First-principles data

Ni3Ga2GeSi3 (Cmce), (710) surface, no spin by r2SCAN (remark: perhaps lowered by a distortion) => surface energy 1.23 J/m2
LiNbO3-type nickel titanium oxide, (11-26) face by r²SCAN+U (remark: may be polar) => surface energy 1.60 J/m2
orthorhombic magnesium molybdate (No. 63), (011) face by r2SCAN => surface energy 0.50 J/m2
rhombohedral Ti9Ta7N24 (No. 148), (0001) face by r2SCAN => surface energy 1.28 J/m2
tetragonal Os3Ga2Ge3 (No. 118), (103) face by r2SCAN (remark: may be polar) => surface energy 1.71 J/m2
orthorhombic VO[BO2F(OH)] (No. 19), (110) face by r²SCAN+U+rVV10 => surface energy 0.41 J/m2
Ba2FeTaO6 (P4/mmm), (201) surface by r²SCAN+U (remark: may be polar) => surface energy 1.23 J/m2
orthorhombic Ti2TcAl (No. 63), (221) face by r2SCAN => surface energy 2.38 J/m2
hexagonal Hf5Te3 (No. 193), (10-12) face by r2SCAN (remark: perhaps lowered by a distortion) => surface energy 0.36 J/m2
rhombohedral dilithium molybdate (No. 148), (11-20) face by r2SCAN => surface energy 0.46 J/m2
rhombohedral YThN2 (No. 166), (10-14) face by r²SCAN+rVV10 => surface energy 1.36 J/m2
tetragonal Hg3BeS4 (No. 121), (110) face by r2SCAN => surface energy 0.33 J/m2
hexagonal tungsten dinitride (No. 181), (10-10) face by r2SCAN (remark: may be polar) => surface energy 1.94 J/m2
triclinic Fe4Sb5Te3 (No. 1), (001) face by r2SCAN => surface energy 0.57 J/m2
Mn4RuSiB2 (I4/mcm), (310) surface by r2SCAN => surface energy 2.32 J/m2
orthorhombic TaPd2 (No. 63), (010) face by r2SCAN => surface energy 1.90 J/m2
rhombohedral magnesium orthovanadate (No. 166), (02-21) face by r2SCAN => surface energy 1.04 J/m2
trigonal NaSr3Mn4O12 (No. 164), (11-20) face by r2SCAN => surface energy 0.91 J/m2
L12 MgAg3 (No. 221), (100) face by r2SCAN => surface energy 1.00 J/m2
rhombohedral NaSc2Te4 (No. 166), (0001) face by r²SCAN+rVV10 => surface energy 0.18 J/m2
orthorhombic La2AcNi6B6C3 (No. 71), (011) face, spin-unpolarized by r2SCAN => surface energy 1.60 J/m2
tetragonal NiPd3 (No. 129), (101) face by r2SCAN => surface energy 1.81 J/m2
tetragonal PdCd15Ge8Si8P32 (No. 82), (211) face by r2SCAN (remark: may be polar) => surface energy 0.85 J/m2
monoclinic Mg2CdTe3 (No. 9), (101) face by r²SCAN+rVV10 => surface energy 0.44 J/m2